First-principles data

Within binary-encounter-Bethe (BEB) theory on G0W0 levels//ωB97X-D3(BJ), gaseous In(OMe) (name: methoxoindium) (remark: not checked against measurements) is found to have an incident electron energy at maximum ionization cross section of 78 eV. gaseous Ge(OH)(iPr-amd) (name: (N,N'-diisopropylacetamidinato)(hydroxo)germanium) was studied in binary-encounter-Bethe (BEB) theory on G0W0 levels//ωB97X-D3(BJ) (remark: not checked against measurements), where its incident electron energy at maximum ionization cross section equals 74 eV. gaseous AsH2(NEtMe) (name: (ethylmethylamino)arsine) was studied in binary-encounter-Bethe (BEB) theory on G0W0 levels//ωB97X-D3(BJ) (remark: not checked against measurements), where its incident electron energy at maximum ionization cross section equals 69 eV. gaseous GaO(OH) (name: hydroxooxogallium) was studied in binary-encounter-Bethe (BEB) theory on G0W0 levels//ωB97X-D3(BJ) (remark: not checked against measurements), where its incident electron energy at maximum ionization cross section equals 92 eV. Within binary-encounter-Bethe (BEB) theory on G0W0 levels//ωB97X-D3(BJ), gaseous GaMeI2 (name: diiodo(methyl)gallium) (remark: not checked against measurements) is found to have an incident electron energy at maximum ionization cross section of 59 eV. Within binary-encounter-Bethe (BEB) theory on G0W0 levels//ωB97X-D3(BJ), gaseous ZnEtI (name: ethyliodozinc) (remark: not checked against measurements) is found to have an incident electron energy at maximum ionization cross section of 66 eV. gaseous PCl2Br (name: bromodichlorophosphine) was studied in binary-encounter-Bethe (BEB) theory on G0W0 levels//ωB97X-D3(BJ) (remark: not checked against measurements), where its incident electron energy at maximum ionization cross section equals 64 eV. Within binary-encounter-Bethe (BEB) theory on G0W0 levels//ωB97X-D3(BJ), gaseous SnCl3I (name: trichloroiodotin) (remark: not checked against measurements) is found to have an incident electron energy at maximum ionization cross section of 63 eV.